Calculated properties

formula & case & theory & remark & principal ¹¹B hyperfine value (smallest in size) [MHz] & principal ¹¹B hyperfine value (middle in size) [MHz] & principal ¹¹B hyperfine value (largest in size) [MHz] & core-polarization part of the isotropic ¹¹B hyperfine coupling [MHz] \\
\hline
zinc-blende SiC & boron at the carbon position paired with a carbon vacancy defect, 3C polytype, charge 0, spin 1/2, about Cs symmetry, nucleus: B with 4 Si at 1.92 to 1.97 Å, part of the defect, 4.62 Å from the atom with the most spin & HSE06 & in a test radical the isotropic part was over 25% off the all-electron value & -0.68 & -2.82 & -2.88 & -0.36 \\